According to PET-OMat-S (machine-learned potential), hexagonal AuCuSn2 [No. 187] has a heat of formation of -0.13 eV per atom.

At the PBEsol level, rhombohedral HfWVC2 [No. 160] shows a heat of formation of -0.48 eV per atom.